- vacuum-separated HfO2 (100) slab containing 8 cation planes and constructed from the tetragonal structure (space group P42/nmc), indexed to lattice parameters 3.6, 3.6 and 5.2 Å, peroxo groups on both faces, from 1 added O per 37 Å² cell on each: r²SCAN on r²SCAN+rVV10 geometries (remark: not checked against measurements) energy of the parent bulk crystal relative to the bulk monoclinic (P21/c) phase 147.5 meV per cation
- freestanding (111)-oriented ZrO2 thin film 5 cation layers thick, cut from the ferroelectric orthorhombic Pca2_1 phase, [001] polar axis, nitrogen replacing surface oxygen, 1 × (2 N for 3 O) per face per 46 Å²: one-shot HSE06 on r²SCAN+rVV10 orbitals and geometries (remark: not checked against measurements) energy of the parent bulk crystal relative to the bulk monoclinic (P21/c) phase 62.4 meV per cation
- freestanding (111)-oriented Hf0.5Zr0.5O2 thin film 5 cation layers thick, cut from the ferroelectric orthorhombic Pca2_1 phase, polarization along the c axis, alternating Hf/Zr layers, coverage of 3 H2O per 45 Å² on each surface: r²SCAN on r²SCAN+rVV10 geometries (remark: not checked against measurements) energy of the parent bulk crystal relative to the bulk monoclinic (P21/c) phase 54.6 meV per cation